Relaxed structures from a DFT study of cyclo[CH2CH2CH2CH2CH] adsorbed on Al/Cu-terminated θ-CuAl2(101)

They can include metastable forms and reference structures, such as a clean host or a free molecule. Learned potentials proposed many of the starting structures, and made any amorphous part.

A slab (Al48C5Cu24H9), relaxed in rev-vdW-DF2 with the first 30 atoms held:
86
Lattice="12.0884 0 0 -3.0221 11.6434 0 0 0 25" pbc="T T F"
Al 3.979 2.763 6
Al 10.023 2.763 6
Al 0.957 6.644 6
Al 7.001 6.644 6
Al -2.065 10.525 6
Al 3.979 10.525 6
Cu 0 1.254 6.348
Cu 6.044 1.254 6.348
Cu 3.022 5.135 6.348
Cu 9.066 5.135 6.348
Cu 0 9.016 6.348
Cu 6.044 9.016 6.348
Al 0.957 3.626 6.696
Al 7.001 3.626 6.696
Al 3.979 7.507 6.696
Al 10.023 7.507 6.696
Al 0.957 11.388 6.696
Al 7.001 11.388 6.696
Al 2.065 1.235 7.896
Al 8.11 1.235 7.896
Al -0.957 5.116 7.896
Al 5.088 5.116 7.896
Al 2.065 8.997 7.896
Al 8.11 8.997 7.896
Cu 3.022 3.607 8.244
Cu 9.066 3.607 8.244
Cu 0 7.488 8.244
Cu 6.044 7.488 8.244
Cu 3.022 11.369 8.244
Cu 9.066 11.369 8.244
Al 5.065 2.075 8.59
Al 11.12 2.087 8.59
Al 2.042 5.958 8.592
Al 8.083 5.953 8.582
Al -0.998 9.836 8.592
Al 5.09 9.851 8.623
Al 7 3.566 9.749
Al 10.04 7.426 9.718
Al 0.973 3.567 9.759
Al 3.986 7.439 9.761
Al 0.961 11.321 9.75
Al 7.026 11.364 9.757
Cu 3 2.033 10.143
Cu 9.04 2.058 10.125
Cu -0.014 5.915 10.148
Cu 6.02 5.916 10.144
Cu 3.002 9.801 10.143
Cu 9.028 9.808 10.194
Al 0.947 0.484 10.523
Al 6.978 0.52 10.48
Al 3.971 4.37 10.507
Al 10.047 4.366 10.489
Al 0.984 8.232 10.501
Al 7.004 8.237 10.509
Al 8.066 5.822 11.624
Al -0.967 9.744 11.581
Al 5.027 1.999 11.657
Al 11.063 1.987 11.652
Al 2.013 5.867 11.658
Al 5.014 9.778 11.651
Cu 3.047 0.416 12.03
Cu 9.026 0.453 11.981
Cu 0.029 4.279 12.034
Cu 6.047 4.302 12.031
Cu 9.134 8.099 11.964
Cu 3.044 8.182 12.035
Al 1.662 2.499 12.34
Al 7.7 2.536 12.339
Al 4.67 6.383 12.345
Al 1.668 10.273 12.343
Al 7.648 10.307 12.311
Al -1.344 6.331 12.363
H 8.757 8.812 14.159
C 8.198 9.77 14.19
H -2.298 11.342 14.213
H 10.931 1.095 14.732
H 6.108 9.143 14.663
H 5.933 11.54 14.798
C 9.042 10.868 14.871
C 6.973 9.655 15.117
C 11.029 0.235 15.416
C 6.66 11.111 15.51
H -2.481 10.415 15.707
H 7.256 9.071 16.012
H 11.345 0.642 16.387
H 6.204 11.177 16.508

A slab (Al48C5Cu24H9), relaxed in rev-vdW-DF2 with the first 30 atoms held:
86
Lattice="12.0884 0 0 -3.0221 11.6434 0 0 0 25" pbc="T T F"
Al 3.979 2.763 6
Al 10.023 2.763 6
Al 0.957 6.644 6
Al 7.001 6.644 6
Al -2.065 10.525 6
Al 3.979 10.525 6
Cu 0 1.254 6.348
Cu 6.044 1.254 6.348
Cu 3.022 5.135 6.348
Cu 9.066 5.135 6.348
Cu 0 9.016 6.348
Cu 6.044 9.016 6.348
Al 0.957 3.626 6.696
Al 7.001 3.626 6.696
Al 3.979 7.507 6.696
Al 10.023 7.507 6.696
Al 0.957 11.388 6.696
Al 7.001 11.388 6.696
Al 2.065 1.235 7.896
Al 8.11 1.235 7.896
Al -0.957 5.116 7.896
Al 5.088 5.116 7.896
Al 2.065 8.997 7.896
Al 8.11 8.997 7.896
Cu 3.022 3.607 8.244
Cu 9.066 3.607 8.244
Cu 0 7.488 8.244
Cu 6.044 7.488 8.244
Cu 3.022 11.369 8.244
Cu 9.066 11.369 8.244
Al 5.077 2.088 8.592
Al 11.111 2.077 8.591
Al 2.042 5.955 8.584
Al 8.088 5.958 8.592
Al -0.954 9.85 8.621
Al 5.047 9.838 8.589
Al 3.997 7.429 9.725
Al 7.006 11.321 9.75
Al 0.959 3.568 9.75
Al 7.019 3.566 9.761
Al 10.031 7.44 9.761
Al 0.978 11.367 9.753
Cu 9.046 2.034 10.143
Cu 2.999 2.058 10.125
Cu -0.021 5.918 10.144
Cu 6.031 5.915 10.149
Cu 9.051 9.802 10.144
Cu 2.984 9.809 10.189
Al 0.941 0.519 10.482
Al 6.988 0.487 10.523
Al 4.003 4.365 10.491
Al 10.018 4.371 10.508
Al 0.962 8.243 10.513
Al 7.033 8.23 10.5
Al 2.024 5.829 11.627
Al 5.083 9.75 11.568
Al 5.013 1.981 11.672
Al 11.075 1.999 11.655
Al 8.06 5.867 11.659
Al -1.025 9.781 11.663
Cu 9.092 0.417 12.029
Cu 2.983 0.457 11.988
Cu 0.008 4.303 12.031
Cu 6.074 4.277 12.034
Cu 3.095 8.108 11.975
Cu 9.091 8.184 12.036
Al 1.658 2.534 12.344
Al 7.704 2.495 12.342
Al -1.368 6.388 12.345
Al 1.615 10.33 12.309
Al 7.714 10.275 12.343
Al 4.702 6.329 12.366
H 2.905 8.924 14.139
C 2.213 9.798 14.151
H 3.96 11.135 14.481
H 5.397 0.235 14.796
H 0.196 10.138 14.92
C 2.952 10.938 14.882
H 0.68 8.437 14.968
C 1.05 9.464 15.108
C 2.964 10.454 16.342
C 1.615 9.716 16.537
H 3.804 9.755 16.479
H 1.757 8.771 17.08
H 0.912 10.322 17.127
H 3.104 11.277 17.058

A slab (Al48C5Cu24H9), relaxed in rev-vdW-DF2 with the first 30 atoms held:
86
Lattice="12.0884 0 0 -3.0221 11.6434 0 0 0 25" pbc="T T F"
Al 3.979 2.763 6
Al 10.023 2.763 6
Al 0.957 6.644 6
Al 7.001 6.644 6
Al -2.065 10.525 6
Al 3.979 10.525 6
Cu 0 1.254 6.348
Cu 6.044 1.254 6.348
Cu 3.022 5.135 6.348
Cu 9.066 5.135 6.348
Cu 0 9.016 6.348
Cu 6.044 9.016 6.348
Al 0.957 3.626 6.696
Al 7.001 3.626 6.696
Al 3.979 7.507 6.696
Al 10.023 7.507 6.696
Al 0.957 11.388 6.696
Al 7.001 11.388 6.696
Al 2.065 1.235 7.896
Al 8.11 1.235 7.896
Al -0.957 5.116 7.896
Al 5.088 5.116 7.896
Al 2.065 8.997 7.896
Al 8.11 8.997 7.896
Cu 3.022 3.607 8.244
Cu 9.066 3.607 8.244
Cu 0 7.488 8.244
Cu 6.044 7.488 8.244
Cu 3.022 11.369 8.244
Cu 9.066 11.369 8.244
Al 5.045 2.074 8.593
Al 11.134 2.088 8.622
Al 2.054 5.968 8.591
Al 8.09 5.958 8.59
Al -0.982 9.835 8.582
Al 5.065 9.84 8.592
Al 7.005 3.558 9.749
Al 0.973 11.31 9.72
Al 0.982 3.602 9.761
Al 10.026 7.447 9.751
Al 3.994 7.45 9.758
Al 7.008 11.321 9.76
Cu 9.046 2.039 10.144
Cu -0.023 5.938 10.126
Cu 6.024 5.916 10.142
Cu 3.007 9.799 10.149
Cu 9.042 9.797 10.144
Cu 2.982 2.048 10.197
Al 0.957 0.477 10.508
Al 7.026 0.472 10.502
Al 3.969 4.369 10.522
Al 10.009 4.399 10.481
Al 0.981 8.247 10.49
Al 6.995 8.252 10.508
Al 5.073 1.984 11.586
Al -1 9.706 11.624
Al 11.056 2.018 11.656
Al 1.997 5.869 11.66
Al 8.055 5.88 11.654
Al 5.037 9.749 11.658
Cu 3.085 0.34 11.969
Cu 9.087 0.42 12.036
Cu -0.029 4.335 11.987
Cu 6.072 4.3 12.026
Cu 3.05 8.164 12.035
Cu 9.073 8.182 12.032
Al 1.595 2.527 12.327
Al 7.71 2.511 12.344
Al -1.363 6.412 12.343
Al 4.689 6.388 12.335
Al 7.696 10.268 12.345
Al 1.678 10.219 12.363
H 3.311 3.959 14.015
C 2.146 2.063 14.214
H 2.594 1.055 14.269
H -0.053 1.989 14.667
C 3.165 3.129 14.733
H 4.165 2.694 14.892
H 0.678 4.297 15.096
C 0.918 2.141 15.169
C 1.035 3.529 15.808
H 0.997 1.361 15.947
C 2.543 3.687 16.029
H 2.85 4.724 16.23
H 0.443 3.629 16.73
H 2.854 3.073 16.891

A slab (Al48C5Cu24H9), relaxed in rev-vdW-DF2 with the first 30 atoms held:
86
Lattice="12.0884 0 0 -3.0221 11.6434 0 0 0 25" pbc="T T F"
Al 3.979 2.763 6
Al 10.023 2.763 6
Al 0.957 6.644 6
Al 7.001 6.644 6
Al -2.065 10.525 6
Al 3.979 10.525 6
Cu 0 1.254 6.348
Cu 6.044 1.254 6.348
Cu 3.022 5.135 6.348
Cu 9.066 5.135 6.348
Cu 0 9.016 6.348
Cu 6.044 9.016 6.348
Al 0.957 3.626 6.696
Al 7.001 3.626 6.696
Al 3.979 7.507 6.696
Al 10.023 7.507 6.696
Al 0.957 11.388 6.696
Al 7.001 11.388 6.696
Al 2.065 1.235 7.896
Al 8.11 1.235 7.896
Al -0.957 5.116 7.896
Al 5.088 5.116 7.896
Al 2.065 8.997 7.896
Al 8.11 8.997 7.896
Cu 3.022 3.607 8.244
Cu 9.066 3.607 8.244
Cu 0 7.488 8.244
Cu 6.044 7.488 8.244
Cu 3.022 11.369 8.244
Cu 9.066 11.369 8.244
Al 5.066 2.075 8.585
Al 11.11 2.077 8.593
Al 2.067 5.968 8.62
Al 8.068 5.955 8.59
Al -0.976 9.84 8.591
Al 5.077 9.851 8.592
Al 7.017 3.551 9.73
Al 10.028 7.439 9.749
Al 0.964 3.558 9.76
Al 4 7.484 9.753
Al 0.961 11.329 9.751
Al 7.018 11.33 9.76
Cu 3.001 2.036 10.143
Cu 9.052 2.035 10.149
Cu -0.017 5.92 10.144
Cu 3.001 9.818 10.126
Cu 9.047 9.797 10.142
Cu 6.005 5.928 10.191
Al 0.953 0.489 10.508
Al 7.027 0.482 10.491
Al 3.984 4.361 10.508
Al 10.052 4.351 10.501
Al 0.946 8.279 10.483
Al 6.989 8.25 10.523
Al 5.047 1.948 11.624
Al 8.102 5.87 11.573
Al 11.081 1.986 11.658
Al 1.995 5.897 11.658
Al 5.014 9.742 11.675
Al -1.011 9.76 11.653
Cu 3.031 0.421 12.031
Cu 9.095 0.397 12.035
Cu 6.111 4.229 11.986
Cu 0.023 4.301 12.036
Cu 2.99 8.217 11.992
Cu 9.094 8.181 12.027
Al 1.654 2.506 12.344
Al -1.353 6.394 12.343
Al 4.628 6.434 12.312
Al 1.66 10.294 12.345
Al 7.708 10.262 12.338
Al 7.724 2.452 12.364
H 5.774 4.896 14.138
C 5.228 5.865 14.145
H 6.264 7.861 14.205
C 6.172 6.931 14.794
H 3.241 6.432 14.916
H 7.194 6.527 14.881
H 3.589 4.697 15.064
C 4.042 5.699 15.126
H 4.929 8.132 16.125
C 5.557 7.227 16.183
C 4.669 6.015 16.49
H 5.287 5.163 16.822
H 6.326 7.411 16.948
H 3.923 6.216 17.273

A slab (Al48C5Cu24H9), relaxed in rev-vdW-DF2 with the first 30 atoms held:
86
Lattice="12.0884 0 0 -3.0221 11.6434 0 0 0 25" pbc="T T F"
Al 3.979 2.763 6
Al 10.023 2.763 6
Al 0.957 6.644 6
Al 7.001 6.644 6
Al -2.065 10.525 6
Al 3.979 10.525 6
Cu 0 1.254 6.348
Cu 6.044 1.254 6.348
Cu 3.022 5.135 6.348
Cu 9.066 5.135 6.348
Cu 0 9.016 6.348
Cu 6.044 9.016 6.348
Al 0.957 3.626 6.696
Al 7.001 3.626 6.696
Al 3.979 7.507 6.696
Al 10.023 7.507 6.696
Al 0.957 11.388 6.696
Al 7.001 11.388 6.696
Al 2.065 1.235 7.896
Al 8.11 1.235 7.896
Al -0.957 5.116 7.896
Al 5.088 5.116 7.896
Al 2.065 8.997 7.896
Al 8.11 8.997 7.896
Cu 3.022 3.607 8.244
Cu 9.066 3.607 8.244
Cu 0 7.488 8.244
Cu 6.044 7.488 8.244
Cu 3.022 11.369 8.244
Cu 9.066 11.369 8.244
Al 5.046 2.074 8.592
Al 11.134 2.088 8.621
Al 2.054 5.969 8.591
Al 8.09 5.958 8.59
Al -0.981 9.836 8.583
Al 5.065 9.84 8.592
Al 7.005 3.558 9.749
Al 0.973 11.311 9.723
Al 0.981 3.603 9.758
Al 3.994 7.45 9.759
Al 10.026 7.447 9.751
Al 7.008 11.321 9.76
Cu 9.047 2.039 10.143
Cu -0.023 5.938 10.126
Cu 6.024 5.916 10.142
Cu 3.007 9.799 10.149
Cu 9.043 9.797 10.144
Cu 2.983 2.047 10.193
Al 0.958 0.476 10.508
Al 7.027 0.472 10.502
Al 3.968 4.369 10.523
Al 10.009 4.399 10.481
Al 0.981 8.248 10.49
Al 6.996 8.251 10.508
Al 5.075 1.986 11.583
Al -1 9.708 11.626
Al 11.058 2.018 11.654
Al 1.995 5.869 11.66
Al 8.054 5.879 11.654
Al 5.037 9.749 11.658
Cu 3.086 0.344 11.974
Cu 9.088 0.42 12.035
Cu -0.03 4.334 11.987
Cu 6.07 4.299 12.027
Cu 3.05 8.163 12.035
Cu 9.073 8.182 12.032
Al 1.598 2.531 12.317
Al 7.712 2.512 12.343
Al -1.362 6.412 12.343
Al 4.688 6.386 12.336
Al 7.696 10.267 12.345
Al 1.678 10.217 12.364
H 3.139 4.057 14.072
H 2.706 1.093 14.237
C 2.159 2.053 14.197
H -0.028 1.744 14.6
C 3.06 3.199 14.765
H 4.093 2.858 14.938
C 0.912 1.981 15.126
H 0.458 4.102 15.1
C 0.876 3.355 15.801
H 1.055 1.192 15.886
C 2.357 3.657 16.058
H 2.553 4.715 16.29
H 0.259 3.371 16.712
H 2.711 3.057 16.913
